DFT (r2SCAN) gives the (11$\bar{2}$0) surface of rhombohedral Bi$_{6}$IrO$_{12}$ (space group #148) an E$_{surf}$ of 0.30 J/m2.

r2SCAN+rVV10 gives the (103) surface of tetragonal AgAlBeCdS$_{4}$ (space group #82) an E$_{surf}$ of 0.75 J/m2.

DFT (r2SCAN) gives the (20$\bar{2}$1) surface of hexagonal Al$_{2}$IrNb$_{3}$ (space group #191) an E$_{surf}$ of 2.23 J/m2.

r2SCAN+rVV10 predicts that the (10$\bar{1}$) surface of monoclinic Br$_{18}$Cs$_{6}$InPb$_{5}$ (space group #4) has an E$_{surf}$ of 0.24 J/m2.

DFT (r2SCAN) gives the (312) surface of La3Cu2Sb4 (space group I-42d) an E$_{surf}$ of 0.90 J/m2.

r2SCAN+rVV10 gives the (10$\bar{1}$1) surface of rhombohedral Ba$_{2}$FSb (space group #166) an E$_{surf}$ of 0.22 J/m2.

DFT (r2SCAN) gives the (0001) surface of hexagonal C$_{37}$W$_{35}$ (space group #187) an E$_{surf}$ of 2.73 J/m2.

DFT (r2SCAN) predicts that the (110) surface of cubic K$_{2}$O$_{6}$TaW (space group #225) has an E$_{surf}$ of 1.39 J/m2.

DFT (r2SCAN) gives the (0001) surface of hexagonal GeLiNi (space group #194) (no spin) an E$_{surf}$ of 0.74 J/m2.

DFT (r2SCAN) gives the (11$\bar{1}$) surface of monoclinic B$_{2}$Na$_{4}$O$_{5}$ (space group #15) (remark: perhaps lowered by a distortion) an E$_{surf}$ of 0.29 J/m2.

DFT (r2SCAN) gives the (101) surface of scheelite-type BaWO4 (space group I41/a) an E$_{surf}$ of 0.55 J/m2.

r2SCAN+U+rVV10 predicts that the (001) surface of monoclinic H$_{4}$MnO$_{8}$P$_{2}$ (space group #15) (remark: perhaps lowered by a distortion) has an E$_{surf}$ of 0.21 J/m2.